DFT results

## ordered PbSe0.5Te0.5 in I41/amd, (101) facet, 11.2 Å slab
LAK results
surface formation energy: 0.2 J/m^2

## Na2Li2PbSb2 in R-3m, (10-11) facet, 8.4 Å slab
HSE06 results
surface formation energy: 0.5 J/m^2

## ordered In0.25Al0.75P0.25As0.75 in R3m, (11-20) facet, 10.1 Å slab
LDA results
remark: doubtful: it includes the strain energy of another functional's geometry
surface formation energy: 0.9 J/m^2

## ScAgTe2 in P-421m, (001) surface, 9.1 Å film
r2SCAN+D3(BJ) results
surface formation energy: 0.5 J/m^2

## YNi2In in P63/mmc, (10-10) facet, 11.3 Å slab
HSE06 results
remark: doubtful: it includes the strain energy of another functional's geometry
surface formation energy: 1.6 J/m^2

## Cu5Al4 in I4/mmm, (110) surface, 22.2 Å film
r2SCAN results
surface formation energy: 1.5 J/m^2

## CoNi2Ga6 in P-3m1, (10-10) facet, 6.9 Å slab
HSE06 results
remark: doubtful: it includes the strain energy of another functional's geometry
surface formation energy: 1.4 J/m^2

## Pt2Ni3 in I4/mmm, (110) facet, 3.8 Å slab
PET-OMat-S (machine-learned potential) results
surface formation energy: 2.1 J/m^2

## Au5Cu2 in C2/c, (001) facet, 10.9 Å slab
HSE06 results
remark: doubtful: it includes the strain energy of another functional's geometry
surface formation energy: 1.0 J/m^2

## full-Heusler ScPd2Pb, (110) facet, 7.0 Å slab
r2SCAN+rVV10 results
remark: doubtful: it includes the strain energy of another functional's geometry
surface formation energy: 1.3 J/m^2

## Hf2VN3 in P-3m1, (10-10) surface, 8.1 Å film
r2SCAN results
remark: doubtful
surface formation energy: 2.5 J/m^2

## Ta2SnO6 in C2/m, (110) facet, 7.1 Å slab
MACE-MPA-0 (machine-learned potential) results
remark: doubtful: the cells may differ in a second way, such as a distortion that only some of them made, so their differences needn't come from the stated change
surface formation energy: 0.5 J/m^2

## MnPdGa2 in P4/mmm, (110) facet, 5.9 Å slab
LDA results
remark: doubtful: it includes the strain energy of another functional's geometry
surface formation energy: 1.8 J/m^2

## Mg5La2Sc in I4/mmm, (100) facet, 5.0 Å slab
r2SCAN results
remark: doubtful: the cells may differ in a second way, such as a distortion that only some of them made, so their differences needn't come from the stated change
surface formation energy: 0.8 J/m^2

## YRuSn3 in I4mm, (100) facet, 4.7 Å slab
SevenNet-l3i5 (machine-learned potential) results
remark: doubtful: the cells may differ in a second way, such as a distortion that only some of them made, so their differences needn't come from the stated change
surface formation energy: 0.5 J/m^2

## Zr3N2 in R3m, (11-20) facet, 8.0 Å slab
PET-OMat-S (machine-learned potential) results
surface formation energy: 1.9 J/m^2

## Cr in Im-3m, (311) surface, 3.8 Å film
r2SCAN results
remark: doubtful
surface formation energy: 2.1 J/m^2
measured: Cr (bcc, Im-3m): mean surface energy = 2.32 J/m² (best value, extrapolated to 0 K)

## Ba2PtCuZn6 in R-3m, (11-20) facet, 9.9 Å slab
LDA results
surface formation energy: 1.4 J/m^2

## V2RhC in R3m, (11-20) facet, 4.3 Å slab
BEEF-vdW results
remark: doubtful: it includes the strain energy of another functional's geometry
surface formation energy: 2.8 J/m^2

## Ca2CdAsSb in Cmc21, (100) surface, 6.6 Å film
r2SCAN results
surface formation energy: 0.8 J/m^2

## Ni5Al3 in Pbam, (100) facet, 12.4 Å slab
HSE06 results
remark: doubtful: it includes the strain energy of another functional's geometry
surface formation energy: 2.3 J/m^2

## AuAsTe in P21/c, (110) facet, 8.4 Å slab
PET-MAD-S 1.6 (machine-learned potential) results
surface formation energy: 0.5 J/m^2

## Cu2HgGeS2Se2 in Fmm2, (110) facet, 5.6 Å slab
LDA results
remark: doubtful: it includes the strain energy of another functional's geometry
surface formation energy: 0.6 J/m^2

## Ca3Sn in P63/m, (0001) facet, 11.0 Å slab
HSE06 results
remark: doubtful: it includes the strain energy of another functional's geometry
surface formation energy: 0.6 J/m^2